## Hf3InN (Cmcm, #63), neutral In vacancy, 30-atom simulation cell
DFT (PBEsol) results
density of states within about 0.4 eV of the Fermi level: 0.560 states/eV per atom

## Sc3Au2Ga4 (C2/m), Ge substituting for Ga (next to 1 Au and 2 Ga), 1 in 16
r²SCAN+rVV10 results
density of states within about 0.4 eV of the Fermi level: 0.429 states/eV per atom

## InIr8La3 (R3m, #160), Ge substitutional on In, 1 out of 4
HSE06 hybrid DFT results
density of states within about 0.4 eV of the Fermi level: 0.621 states/eV per atom

## GdMnSi (P4/nmm, #129), Ge substitutional on Si, 1 out of 8
r2SCAN meta-GGA results
remark: doubtful: the cell isn't fully relaxed
density of states within about 0.4 eV of the Fermi level: 0.745 states/eV per atom
spin polarisation near the Fermi level: -10.82 %
net spin moment of the cell: 89.11 μB
largest spin moment on one atom: 7.399 μB

## AgPdPt2Sc4 (R-3m, #166), Hf substitutional on Sc (8-fold site), 1 out of 16
HISS results
density of states within about 0.4 eV of the Fermi level: 0.469 states/eV per atom

## RuV3 (Cmcm, #63), Ta substitutional on vanadium (site 1 of 2), 4.17% Ta doping
r²SCAN+SOC results
density of states within about 0.4 eV of the Fermi level: 0.658 states/eV per atom

## Cr2TiTa2C5 (R3m), Mn substituting for Ti, 1 in 4
r2SCAN meta-GGA results
remark: not the ground state
density of states within about 0.4 eV of the Fermi level: 0.323 states/eV per atom
spin polarisation near the Fermi level: 31.35 %
largest spin moment on one atom: 2.853 μB

## AsCu3S4 (P-43m, #215)
DFT-LDA results
density of states within about 0.4 eV of the Fermi level: 0.370 states/eV per atom

## AlCu12Ti3 (Fmm2, #42)
r2SCAN meta-GGA results
density of states within about 0.4 eV of the Fermi level: 0.470 states/eV per atom
energy of mixing from TiCu3 and AlCu3 in the Pmmn structure: 15.61 meV/atom

## ZrPdAs (P31m), neutral As interstitial, 27-atom cell
DFT (PBEsol) results
density of states within about 0.4 eV of the Fermi level: 0.477 states/eV per atom

## Au3In2Pd4 (C2/m, #12)
HSE06 hybrid DFT results
density of states within about 0.4 eV of the Fermi level: 0.263 states/eV per atom

## 1T-TaS2 (P-3m1), Y substituting for Ta, 1 in 9
optB86b-vdW results
density of states within about 0.4 eV of the Fermi level: 0.449 states/eV per atom

## As2CaLaPd2 (P-3m1, #164), neutral Pd vacancy, 24-atom simulation cell
r2SCAN meta-GGA results
density of states within about 0.4 eV of the Fermi level: 0.324 states/eV per atom

## C15 Laves phase TaV2, Zn substitutional on vanadium, 1 out of 16
WC results
density of states within about 0.4 eV of the Fermi level: 0.982 states/eV per atom

## SnTe2 (P63mc, #186)
vdW-DF3-opt1 results
density of states within about 0.4 eV of the Fermi level: 0.552 states/eV per atom

## CuIn2 (Fm-3m)
HSE06 hybrid DFT results
density of states within about 0.4 eV of the Fermi level: 0.291 states/eV per atom